Relaxed structures from a DFT study of these cases:
- an O vacancy with 2 N in place of 2 O beside it near the interface of Al2O3 on GaN(0001)
- an O vacancy near the interface of Al2O3 on GaN(0001)

They can include metastable forms and reference structures, such as a clean host or a free molecule. Learned potentials proposed many of the starting structures, and made any amorphous part.

A periodic cell (Al52Ga75H4N77O76, charge +1, net moment 1 μB), relaxed in r2SCAN:
284
Lattice="11.4785 0 0 -0.4415 11.47 0 -0.3313 -0.3754 23.6772" pbc="T T T"
N 5.588 3.234 0.004
N 0.791 10.098 0.018
N 8.725 2.461 0.14
N 2.529 4.021 0.072
N 10.944 4.798 0.064
N 7.842 5.488 0.072
N 3.876 9.358 0.147
N 6.518 0.171 0.24
N 0.327 1.699 0.187
N 4.739 6.278 0.181
N 1.668 7.071 0.246
N 6.944 8.546 0.168
N 9.142 10.9 0.242
N 10.025 7.823 0.329
Ga 5.134 1.478 0.662
Ga 2.147 2.209 0.681
Ga 10.471 3.03 0.744
Ga 7.339 3.727 0.701
Ga 2.525 10.63 0.722
Ga 8.292 0.721 0.84
Ga 4.304 4.473 0.75
Ga 1.204 5.245 0.768
Ga 9.576 5.99 0.797
Ga 6.544 6.75 0.79
Ga 3.46 7.578 0.813
Ga 0.328 8.372 0.821
Ga 5.639 9.825 0.806
Ga 10.948 11.341 0.769
Ga 8.673 9.105 0.873
N 5.176 1.432 2.667
N 2.108 2.198 2.666
N 10.497 2.973 2.712
N 7.389 3.723 2.701
N 4.305 4.487 2.72
N 1.219 5.259 2.729
N 6.526 6.781 2.749
N 2.536 10.614 2.699
N 10.944 11.37 2.728
N 8.279 0.682 2.779
N 9.605 6.005 2.757
N 3.429 7.559 2.755
N 0.346 8.329 2.766
N 8.71 9.091 2.807
N 5.633 9.845 2.753
Ga 3.425 0.925 3.336
Ga 0.347 1.692 3.342
Ga 5.633 3.202 3.339
Ga 6.5 0.17 3.365
Ga 8.728 2.472 3.369
Ga 2.543 3.971 3.35
Ga 10.939 4.743 3.384
Ga 7.839 5.492 3.375
Ga 4.757 6.268 3.362
Ga 1.663 7.036 3.384
Ga 10.048 7.797 3.381
Ga 6.947 8.565 3.409
Ga 3.862 9.35 3.375
Ga 0.791 10.109 3.391
Ga 9.175 10.877 3.397
N 6.513 0.154 5.323
N 3.424 0.915 5.302
N 0.343 1.682 5.308
N 8.74 2.452 5.334
N 5.644 3.205 5.307
N 2.542 3.971 5.316
N 10.937 4.739 5.339
N 7.846 5.508 5.33
N 4.758 6.278 5.316
N 1.659 7.03 5.337
N 10.05 7.795 5.341
N 3.866 9.34 5.329
N 0.783 10.096 5.34
N 9.178 10.864 5.35
N 6.956 8.575 5.357
Ga 4.317 4.492 5.931
Ga 11.385 -0.096 5.984
Ga 8.278 0.663 5.968
Ga 5.185 1.424 5.951
Ga 2.102 2.183 5.958
Ga 10.509 2.956 5.98
Ga 7.409 3.727 5.96
Ga 1.219 5.247 5.98
Ga 9.608 6.013 5.983
Ga 6.523 6.786 5.972
Ga 3.427 7.552 5.957
Ga 0.334 8.312 5.978
Ga 8.73 9.078 5.989
Ga 5.626 9.849 5.992
Ga 2.544 10.608 5.982
N -0.08 -0.114 7.937
N 8.28 0.64 7.924
N 5.188 1.412 7.904
N 2.107 2.166 7.918
N 10.528 2.946 7.944
N 7.431 3.725 7.914
N 4.337 4.498 7.879
N 1.221 5.233 7.945
N 9.611 6.002 7.942
N 6.536 6.796 7.92
N 3.425 7.545 7.899
N 0.338 8.3 7.927
N 8.743 9.07 7.943
N 2.544 10.593 7.935
N 5.623 9.842 7.951
Ga 8.752 2.418 8.533
Ga 5.654 3.199 8.486
Ga 2.585 3.952 8.504
Ga 4.766 6.296 8.534
Ga 6.511 0.156 8.597
Ga 3.432 0.897 8.574
Ga 0.353 1.649 8.606
Ga 10.923 4.74 8.611
Ga 7.841 5.522 8.588
Ga 1.671 7.036 8.557
Ga 10.062 7.78 8.593
Ga 6.97 8.58 8.585
Ga 3.854 9.308 8.598
Ga 0.79 10.067 8.605
Ga 9.192 10.858 8.584
N 5.678 3.193 10.418
N 2.646 3.931 10.447
N 3.418 0.891 10.541
N 8.771 2.401 10.464
N 4.77 6.318 10.467
N 1.658 7.01 10.499
N 10.057 7.768 10.539
N 6.974 8.612 10.536
N 3.827 9.28 10.543
N 9.219 10.871 10.523
N 6.478 0.181 10.572
N 0.356 1.622 10.594
N 10.919 4.746 10.619
N 7.81 5.527 10.56
N 0.806 10.022 10.561
Ga 7.449 3.689 10.999
Ga 4.424 4.517 11.006
Ga 1.303 5.203 11.007
Ga 5.149 1.486 11.137
Ga 2.123 2.189 11.133
Ga 10.494 2.911 11.132
Ga 8.765 9.107 11.123
Ga 8.292 0.635 11.219
Ga 6.486 6.835 11.223
Ga 0.336 8.24 11.219
Ga 5.594 9.843 11.155
Ga 2.545 10.569 11.219
Ga 9.54 6.053 11.303
Ga 3.397 7.485 11.25
Ga -0.506 11.269 11.279
H 8.32 0.529 12.752
O 7.499 3.259 12.816
O 5.164 4.736 12.774
O 1.719 5.041 12.819
O 4.779 2.071 12.983
O 1.923 2.421 13.002
O 6.414 7.391 13.042
O 9.006 9.053 12.956
O 5.168 9.809 12.954
O 10.514 3.013 13.05
O 8.976 6.284 13.107
N 3.348 7.166 13.147
O 0.302 7.932 13.107
O -0.229 10.778 13.082
O 2.593 10.884 13.087
Al 5.909 3.335 13.636
Al 0.679 3.717 13.647
Al 1.434 6.629 13.714
Al 8.074 7.783 13.774
Al 8.903 3.067 13.904
Al 4.155 5.616 13.916
Al 4.856 8.185 13.884
Al 10.587 9.254 14.044
Al 4.168 10.862 14.039
Al 3.313 2.307 14.093
O -0.127 5.259 14.256
Al 1.165 11.211 14.262
Al 9.8 5.891 14.732
O 8.766 1.513 14.776
O 4.006 3.878 14.845
O 5.683 0.485 14.951
O 8.842 4.392 15.04
O 3.264 0.819 15.111
O 9.619 7.747 15.055
O 4.194 9.419 15.112
O 0.583 0.89 15.187
O 6.648 3.118 15.247
O 7.118 8.525 15.222
O 0.841 9.707 15.198
O 9.567 10.395 15.186
Al 10.294 0.65 15.325
O 1.202 3.402 15.327
N 4.806 6.618 15.343
O 1.78 6.195 15.446
Al 7.141 1.24 15.578
Al 0.498 4.943 16.108
Al 8.188 9.721 16.064
Al 6.327 7.232 16.234
Al 7.551 4.42 16.371
Al 3.206 6.62 16.356
Al 4.617 0.923 16.468
O 10.526 5.906 16.488
O 7.352 11.178 16.54
Al 0.752 2.159 16.618
Al 4.399 4.035 16.648
O 7.732 6.238 16.576
O 10.448 1.7 16.736
Al 1.154 9.149 16.817
Al 4.144 9.263 16.834
Al 9.734 7.426 16.967
O 2.702 8.203 16.96
O 6.24 1.509 17.173
O 3.89 2.439 17.186
O 5.952 4.491 17.397
O -0.317 8.482 17.398
O 3.27 5.222 17.454
O 5.423 8.171 17.493
O 8.771 8.931 17.504
O 4.047 10.884 17.497
O 0.35 3.78 17.553
O 8.686 3.911 17.732
Al 9.62 2.47 18.028
Al 7.193 0.408 18.064
O 1.647 1.475 18.067
O 1.627 9.936 18.413
O 8.577 1.194 18.731
Al 10.171 9.384 18.718
O 9.656 6.903 18.8
Al 3.308 2.342 18.883
Al 9.009 5.244 18.89
O -0.667 11.086 18.875
Al 1.509 0.025 19.102
Al 5.849 4.623 19.206
Al 5.089 7.727 19.207
O 1.572 6.658 19.326
O 5.955 10.847 19.261
O 10.679 2.198 19.437
Al 0.392 3.519 19.366
O 2.219 3.692 19.44
Al 2.901 5.372 19.352
O 4.649 6.041 19.437
O 3.738 8.87 19.435
Al 4.108 10.725 19.416
O 3.403 0.661 19.624
Al 1.842 8.486 19.552
Al 9.942 0.526 19.7
O 4.83 3.234 19.672
O 10.641 4.854 19.685
O 7.476 5.107 19.79
Al -0.272 6.691 19.766
O 8.803 10.212 19.771
O -0.045 8.568 19.944
Al 7.149 9.762 19.945
O 6.568 8.149 19.978
O 1.473 -0.253 21.032
O 0.564 3.581 21.33
O 2.991 5.23 21.305
O 3.927 10.643 21.331
O 9.41 0.717 21.446
O 6.73 2.056 21.378
O 1.956 8.66 21.38
O 10.795 6.389 21.545
Al 3.103 0.491 21.63
O 3.425 2.306 21.607
Al 5.232 2.917 21.555
O 8.929 3.854 21.611
O 5.752 4.756 21.589
Al 7.555 5.107 21.717
O 4.811 7.66 21.696
Al 0.395 9.587 21.701
O 7.171 9.81 21.722
Al 2.253 3.669 21.832
Al 10.61 4.536 21.776
O 8.008 6.907 21.751
Al 8.348 2.142 21.93
Al 6.63 8.091 21.915
O 10.045 9.234 21.861
Al 4.451 5.911 21.994
Al 3.594 9.002 21.954
Al 8.781 10.489 22.052
Al 9.619 7.525 22.183
H -0.034 1.315 22.842
H 6.235 -0.236 22.896
H 1.329 6.722 22.902
N 3.061 0.511 23.631

A periodic cell (Al52Ga75H4N77O76, charge +1, net moment 1 μB), relaxed in r2SCAN:
284
Lattice="11.4785 0 0 -0.4415 11.47 0 -0.3313 -0.3754 23.6772" pbc="T T T"
N 5.588 3.249 0.001
N 8.729 2.463 0.134
N 2.521 4.029 0.098
N 10.946 4.803 0.096
N 7.846 5.504 0.062
N 0.789 10.11 0.066
N 6.524 0.177 0.245
N 0.329 1.701 0.205
N 4.732 6.285 0.177
N 6.946 8.566 0.153
N 3.876 9.371 0.179
N 1.664 7.077 0.263
N 10.03 7.848 0.314
N 9.146 10.906 0.304
Ga 5.149 1.492 0.697
Ga 2.148 2.216 0.719
Ga 7.344 3.741 0.707
Ga 10.469 3.028 0.77
Ga 4.306 4.482 0.769
Ga 1.205 5.254 0.808
Ga 9.573 6.008 0.807
Ga 6.538 6.761 0.787
Ga 3.459 7.581 0.833
Ga 5.642 9.831 0.829
Ga 2.536 10.641 0.768
Ga 10.956 11.354 0.826
Ga 8.283 0.737 0.873
Ga 0.329 8.37 0.854
Ga 8.665 9.096 0.901
N 5.17 1.431 2.683
N 2.099 2.195 2.688
N 10.487 2.966 2.725
N 7.38 3.72 2.698
N 4.295 4.482 2.73
N 6.513 6.778 2.744
N 2.527 10.611 2.726
N 8.268 0.68 2.797
N 1.209 5.255 2.753
N 9.595 6.005 2.759
N 3.418 7.552 2.768
N 0.336 8.323 2.787
N 8.699 9.081 2.821
N 5.626 9.839 2.767
N 10.939 11.366 2.761
Ga 6.487 0.164 3.381
Ga 3.416 0.923 3.358
Ga 0.337 1.691 3.368
Ga 8.714 2.473 3.381
Ga 5.623 3.203 3.351
Ga 2.534 3.969 3.371
Ga 10.924 4.74 3.396
Ga 7.823 5.491 3.375
Ga 4.745 6.263 3.374
Ga 1.654 7.032 3.409
Ga 10.037 7.791 3.401
Ga 6.933 8.556 3.422
Ga 3.851 9.342 3.391
Ga 0.782 10.102 3.42
Ga 9.162 10.869 3.412
N 6.494 0.133 5.332
N 3.405 0.893 5.318
N 0.328 1.662 5.325
N 8.722 2.436 5.338
N 5.623 3.188 5.315
N 2.525 3.951 5.333
N 10.918 4.719 5.35
N 7.823 5.488 5.33
N 4.737 6.257 5.329
N 3.844 9.317 5.341
N 1.642 7.01 5.359
N 10.034 7.775 5.353
N 6.937 8.55 5.367
N 0.768 10.074 5.362
N 9.165 10.841 5.358
Ga 4.299 4.468 5.944
Ga 8.265 0.64 5.957
Ga 5.167 1.403 5.955
Ga 2.087 2.162 5.971
Ga 10.492 2.931 5.983
Ga 7.39 3.705 5.96
Ga 1.201 5.223 5.991
Ga 9.586 5.99 5.979
Ga 6.501 6.759 5.978
Ga 3.412 7.529 5.971
Ga 0.316 8.289 5.992
Ga 8.713 9.053 5.989
Ga 5.604 9.821 5.989
Ga 2.529 10.584 5.998
Ga 10.928 11.352 5.995
N 8.264 0.604 7.905
N 5.158 1.377 7.904
N 2.084 2.136 7.931
N 10.505 2.903 7.946
N 7.401 3.688 7.914
N 4.304 4.46 7.898
N 9.575 5.969 7.936
N 6.499 6.755 7.933
N 3.398 7.51 7.923
N 0.306 8.267 7.944
N 8.716 9.032 7.944
N 5.587 9.8 7.946
N 1.191 5.199 7.963
N 2.518 10.556 7.958
N -0.543 11.322 7.952
Ga 8.722 2.38 8.513
Ga 5.624 3.159 8.487
Ga 2.553 3.914 8.526
Ga 4.729 6.252 8.545
Ga 6.494 0.116 8.553
Ga 3.402 0.866 8.582
Ga 0.337 1.614 8.615
Ga 10.879 4.701 8.588
Ga 7.81 5.481 8.578
Ga 1.637 7.005 8.557
Ga 10.027 7.74 8.592
Ga 6.938 8.548 8.562
Ga 3.824 9.275 8.611
Ga 0.761 10.032 8.617
Ga 9.164 10.822 8.569
N 8.736 2.35 10.444
N 5.643 3.134 10.422
N 6.479 0.117 10.498
N 3.386 0.849 10.547
N 2.598 3.893 10.484
N 4.718 6.254 10.501
N 1.614 6.97 10.51
N 10.011 7.705 10.546
N 6.932 8.57 10.513
N 9.183 10.815 10.511
N 0.346 1.573 10.617
N 10.851 4.69 10.585
N 7.765 5.476 10.556
N 3.788 9.234 10.589
N 0.765 9.972 10.585
Ga 7.416 3.634 10.989
Ga 4.384 4.441 11.023
Ga 1.222 5.157 10.965
Ga 5.159 1.384 11.101
Ga 10.461 2.852 11.087
Ga 8.719 9.053 11.101
Ga 5.576 9.82 11.132
Ga 8.259 0.583 11.186
Ga 2.115 2.147 11.203
Ga 6.45 6.799 11.163
Ga 3.353 7.437 11.237
Ga 0.282 8.189 11.225
Ga 2.497 10.545 11.236
Ga 9.494 5.982 11.3
Ga -0.557 11.221 11.264
H 8.295 0.491 12.721
O 7.49 3.171 12.806
O 5.075 4.495 12.827
O 1.35 5.02 12.797
O 8.919 8.941 12.938
O 5.191 9.958 12.939
O 4.999 1.601 12.965
O 10.459 2.908 13.022
O 6.351 7.337 12.979
O 1.882 2.465 13.059
O 8.918 6.128 13.133
N 3.083 6.806 13.1
O 0.185 7.866 13.126
O -0.369 10.704 13.088
O 2.482 10.906 13.112
Al 5.878 3.042 13.56
Al 0.512 3.663 13.653
Al 8.027 7.625 13.73
Al 1.21 6.523 13.775
Al 8.875 2.903 13.871
Al 4.132 11.17 13.94
Al 4.285 5.599 13.956
Al 10.458 9.147 14.035
Al 5.245 8.505 14.059
Al 1.027 11.102 14.206
O -0.303 5.103 14.473
Al 2.791 2.557 14.592
O 8.711 1.381 14.791
Al 9.54 5.757 14.865
O 3.874 4.012 14.973
O 9.551 7.697 15.035
O 6.874 8.656 14.962
O 4.128 9.579 15.047
O 5.687 0.425 15.117
O 8.894 4.092 15.12
O 0.513 0.809 15.211
O 3.27 0.957 15.188
O 6.538 3.024 15.228
O 0.717 9.643 15.197
O 9.454 10.287 15.241
O 1.269 3.283 15.34
N 4.724 6.834 15.257
Al 10.213 0.539 15.38
O 1.592 6.218 15.533
Al 7.119 1.205 15.662
O 7.555 6.054 15.793
Al 7.985 9.67 15.994
Al 0.342 4.975 16.181
Al 7.453 4.312 16.257
Al 3.115 6.706 16.288
Al 6.459 7.368 16.275
Al 4.609 0.96 16.52
O 10.347 5.939 16.632
O 7.347 11.146 16.65
Al 0.664 2.066 16.673
Al 4.367 4.119 16.722
O 10.379 1.591 16.801
Al 1.009 9.212 16.85
Al 4.043 9.329 16.756
O 2.576 8.283 16.915
Al 9.63 7.525 16.985
O 8.007 8.313 17.132
O 3.882 2.507 17.238
O 6.243 1.538 17.263
O 5.952 4.588 17.404
O 3.26 5.347 17.45
O 5.299 8.193 17.447
O 10.832 8.81 17.401
O 0.216 3.722 17.496
O 3.997 10.907 17.545
O 8.614 3.984 17.715
Al 9.58 2.551 18.012
Al 7.19 0.427 18.147
O 1.607 1.469 18.094
O 1.521 9.942 18.455
O 8.535 1.297 18.777
Al 3.337 2.394 18.94
Al 9.035 5.3 18.876
O 9.624 7.021 18.852
Al 10.353 9.489 18.994
O -0.156 -0.301 19.208
Al 1.587 0.075 19.212
Al 5.864 4.669 19.246
Al 5.038 7.754 19.163
Al 2.897 5.412 19.349
O 1.57 6.687 19.326
O 8.737 10.174 19.334
O 5.95 10.839 19.306
O 10.629 2.275 19.439
Al 0.376 3.549 19.361
O 2.192 3.742 19.355
Al 4.122 10.741 19.442
O 4.637 6.068 19.457
O 3.7 8.894 19.456
O 3.401 0.684 19.639
O 10.672 4.92 19.593
Al 1.871 8.499 19.607
Al 9.903 0.614 19.697
O 4.829 3.279 19.688
O 7.502 5.157 19.789
Al -0.273 6.69 19.791
Al 7.175 9.702 19.863
O 6.519 8.126 19.955
O 0.014 8.529 19.989
O 1.559 -0.236 21.137
O 0.565 3.633 21.312
O 2.988 5.231 21.301
O 9.356 0.676 21.418
O 6.724 2.088 21.366
O 1.97 8.677 21.432
O 3.951 10.664 21.356
O 3.413 2.338 21.599
Al 5.236 2.953 21.594
O 8.949 3.866 21.603
O 5.764 4.791 21.57
O 10.775 6.383 21.552
O 7.288 9.777 21.633
Al 3.145 0.515 21.717
Al 7.573 5.135 21.725
O 8.019 6.935 21.74
O 4.808 7.684 21.719
O 10.052 9.306 21.781
Al 0.453 9.647 21.814
Al 8.334 2.156 21.933
Al 2.242 3.697 21.886
Al 10.614 4.544 21.859
Al 6.632 8.099 21.901
Al 4.447 5.934 21.994
Al 3.61 9.025 22
Al 9.622 7.564 22.174
Al 8.786 10.519 22.166
H 6.229 -0.217 22.902
H -0.017 1.305 22.861
H 1.324 6.724 22.92
N 3.077 0.529 23.673

A periodic cell (Al52Ga75H4N77O76, charge +1, net moment 1 μB), relaxed in r2SCAN:
284
Lattice="11.4785 0 0 -0.4415 11.47 0 -0.3313 -0.3754 23.6772" pbc="T T T"
N 7.854 5.497 0.041
N 0.795 10.089 0.045
N 8.733 2.459 0.12
N 2.523 4.008 0.078
N 10.95 4.785 0.127
N 6.533 0.172 0.24
N 0.332 1.689 0.195
N 4.747 6.264 0.175
N 6.957 8.556 0.16
N 3.9 9.362 0.194
N 1.68 7.062 0.258
N 10.039 7.835 0.302
N 9.151 10.896 0.292
Ga 5.154 1.486 0.675
Ga 2.154 2.197 0.699
Ga 7.347 3.739 0.679
Ga 2.543 10.627 0.749
Ga 10.469 3.009 0.772
Ga 4.308 4.466 0.751
Ga 1.221 5.241 0.801
Ga 9.57 6.004 0.801
Ga 6.552 6.751 0.777
Ga 3.477 7.571 0.822
Ga 0.338 8.357 0.836
Ga 5.662 9.828 0.833
Ga 10.964 11.338 0.801
Ga 8.292 0.733 0.856
Ga 8.678 9.089 0.888
N 5.174 1.441 2.67
N 2.101 2.2 2.675
N 10.489 2.968 2.725
N 7.383 3.727 2.682
N 4.297 4.488 2.72
N 1.217 5.26 2.749
N 6.518 6.785 2.741
N 2.531 10.619 2.717
N 10.942 11.372 2.744
N 8.274 0.69 2.784
N 9.597 6.012 2.755
N 3.426 7.559 2.764
N 0.343 8.327 2.775
N 8.709 9.091 2.813
N 5.635 9.852 2.773
Ga 3.421 0.935 3.341
Ga 5.628 3.212 3.336
Ga 6.494 0.183 3.369
Ga 0.342 1.695 3.355
Ga 8.712 2.482 3.371
Ga 2.538 3.972 3.357
Ga 10.927 4.746 3.379
Ga 7.826 5.495 3.362
Ga 4.751 6.269 3.361
Ga 1.661 7.04 3.393
Ga 10.043 7.8 3.384
Ga 6.943 8.566 3.408
Ga 3.857 9.353 3.377
Ga 0.783 10.111 3.398
Ga 9.165 10.883 3.398
N 6.498 0.174 5.324
N 3.407 0.928 5.307
N 0.33 1.685 5.317
N 8.717 2.46 5.333
N 5.625 3.214 5.305
N 2.526 3.973 5.324
N 10.918 4.739 5.336
N 7.824 5.507 5.32
N 4.739 6.282 5.328
N 10.036 7.8 5.338
N 3.847 9.346 5.341
N 0.763 10.101 5.345
N 1.645 7.035 5.352
N 6.944 8.579 5.357
N 9.162 10.875 5.35
Ga 4.299 4.488 5.926
Ga 11.367 -0.091 5.985
Ga 8.265 0.672 5.967
Ga 5.168 1.437 5.951
Ga 2.084 2.189 5.968
Ga 10.486 2.951 5.968
Ga 7.388 3.728 5.959
Ga 1.2 5.242 5.966
Ga 9.587 6.015 5.958
Ga 6.513 6.787 5.954
Ga 3.412 7.557 5.953
Ga 0.314 8.318 5.968
Ga 8.723 9.086 5.972
Ga 5.619 9.865 5.96
Ga 2.52 10.625 5.966
N -0.105 -0.109 7.944
N 8.259 0.653 7.928
N 5.15 1.434 7.906
N 2.074 2.186 7.937
N 10.49 2.932 7.929
N 7.391 3.726 7.919
N 4.298 4.498 7.886
N 1.181 5.232 7.942
N 9.574 6.009 7.911
N 6.516 6.804 7.913
N 3.396 7.559 7.939
N 0.302 8.309 7.926
N 8.731 9.082 7.927
N 5.61 9.876 7.92
N 2.5 10.623 7.925
Ga 8.718 2.431 8.542
Ga 5.616 3.209 8.512
Ga 2.546 3.966 8.525
Ga 4.759 6.277 8.478
Ga 1.6 7.029 8.505
Ga 6.954 8.609 8.526
Ga 3.841 9.381 8.504
Ga 6.484 0.196 8.581
Ga 3.399 0.921 8.583
Ga 0.318 1.654 8.614
Ga 10.862 4.726 8.559
Ga 7.82 5.514 8.566
Ga 10.023 7.776 8.577
Ga 0.753 10.074 8.605
Ga 9.167 10.868 8.581
N 5.608 3.225 10.45
N 6.438 0.235 10.549
N 8.724 2.424 10.483
N 2.582 3.97 10.485
N 10.828 4.721 10.525
N 7.776 5.521 10.54
N 4.747 6.326 10.47
N 1.612 7.003 10.521
N 10.021 7.736 10.527
N 6.955 8.656 10.463
N 3.816 9.368 10.491
N 9.188 10.874 10.53
N 3.372 0.904 10.55
N 0.315 1.618 10.607
N 0.766 10.004 10.57
Ga 3.38 7.572 10.743
Ga 7.385 3.694 11.036
Ga 1.174 5.177 10.976
Ga 10.46 2.912 11.145
Ga 4.351 4.527 11.071
Ga 6.504 6.869 11.112
Ga 8.748 9.101 11.103
Ga 5.607 9.899 11.091
Ga 8.255 0.65 11.197
Ga 5.09 1.512 11.204
Ga 2.083 2.202 11.158
Ga 0.273 8.236 11.246
Ga 2.484 10.6 11.22
Ga 9.516 6.003 11.281
Ga -0.541 11.263 11.303
H 8.281 0.561 12.731
O 1.002 5.002 12.779
O 7.368 3.283 12.857
O 4.924 4.766 12.852
O 6.59 7.435 12.867
O 9.076 8.967 12.926
O 5.231 9.915 12.897
O 4.669 2.018 13.024
O 1.864 2.448 12.983
O 10.439 2.968 13.087
O 9.039 6.117 13.144
O 0.178 7.847 13.112
O -0.257 10.711 13.098
O 2.535 10.77 13.097
Al 5.728 3.3 13.706
Al 8.194 7.663 13.699
Al 0.57 3.577 13.793
Al 8.797 2.884 13.886
Al 0.889 6.389 13.883
Al 5.492 8.474 13.98
Al 4.104 10.897 14.024
Al 10.584 9.181 14.077
Al 4.083 5.561 14.213
Al 1.122 11.07 14.31
Al 3.001 2.359 14.363
N 2.526 6.319 14.606
O 8.713 1.327 14.761
O -0.235 5.234 14.852
Al 9.4 5.726 14.934
O 7.065 8.675 14.899
O 5.64 0.441 14.985
O 4.152 3.807 14.97
N 5.176 6.834 14.96
O 4.295 9.414 15.039
O 3.208 0.705 15.136
O 9.648 7.633 15.106
O 0.516 0.751 15.22
O 6.65 2.973 15.231
O 8.963 4.026 15.162
O 0.714 9.545 15.218
O 9.501 10.274 15.229
O 1.509 3.092 15.287
Al 10.232 0.527 15.382
Al 7.098 1.162 15.599
O 7.562 5.965 15.68
Al 8.058 9.667 16.002
Al 6.574 7.349 16.217
Al 7.466 4.233 16.288
Al 2.464 6.572 16.39
Al 4.586 0.857 16.496
Al 0.734 2.05 16.616
O 7.32 11.106 16.598
Al -0.056 5.199 16.651
Al 4.1 9.197 16.742
O 10.406 1.58 16.788
Al 4.332 4.023 16.765
O 0.745 6.751 16.827
O 9.779 5.827 16.95
O 2.661 8.244 16.906
Al 0.953 8.915 16.871
Al 9.634 7.603 17.07
O 7.992 8.282 17.128
O 6.206 1.453 17.203
O 3.855 2.39 17.223
O 5.929 4.544 17.379
O 3.182 5.264 17.397
O 5.362 8.074 17.382
O 10.721 8.947 17.435
O 0.199 3.678 17.476
O 4.03 10.803 17.492
O 8.523 3.838 17.759
Al 9.553 2.466 18.013
Al 7.175 0.375 18.104
O 1.588 1.426 18.111
O 1.53 9.828 18.453
Al 9.077 5.36 18.706
O 8.532 1.2 18.755
Al 3.292 2.311 18.921
O 9.693 7.195 18.995
Al 5.075 7.687 19.097
Al 10.307 9.381 19.111
Al 1.572 -0.026 19.174
Al 5.895 4.639 19.219
O 5.94 10.812 19.283
O -0.605 11.086 19.286
Al 0.351 3.513 19.36
O 2.176 3.689 19.366
O 10.724 4.971 19.444
Al 2.918 5.352 19.365
O 4.645 6.016 19.413
O 3.76 8.841 19.437
O 8.709 10.15 19.384
Al 4.127 10.677 19.404
O 10.598 2.244 19.45
O 1.65 6.656 19.452
O 3.413 0.608 19.604
O 4.819 3.253 19.65
Al 1.941 8.463 19.641
Al 9.899 0.553 19.701
O 7.545 5.204 19.708
Al -0.208 6.684 19.838
Al 7.143 9.69 19.884
O 6.513 8.103 19.951
O 0.096 8.522 20.084
O 1.591 -0.285 21.131
O 6.734 2.082 21.342
O 0.544 3.637 21.302
O 3.04 5.158 21.305
O 3.988 10.632 21.347
O 9.347 0.657 21.423
Al 5.235 2.931 21.543
O 5.802 4.771 21.516
O 2.039 8.649 21.466
O 3.414 2.29 21.567
O 8.965 3.858 21.584
O 10.776 6.323 21.568
Al 3.163 0.465 21.687
Al 7.603 5.135 21.652
O 8.021 6.924 21.735
O 4.831 7.644 21.741
O 7.253 9.766 21.652
O 10.033 9.276 21.762
Al 0.481 9.596 21.773
Al 8.343 2.143 21.914
Al 2.242 3.652 21.857
Al 10.612 4.518 21.919
Al 6.634 8.076 21.901
Al 4.477 5.898 21.99
Al 3.662 9.005 22.015
Al 8.774 10.495 22.149
Al 9.626 7.537 22.153
H 6.236 -0.235 22.896
H -0.023 1.293 22.851
H 1.348 6.712 22.915
N 3.087 0.511 23.66
N 5.259 2.866 23.654
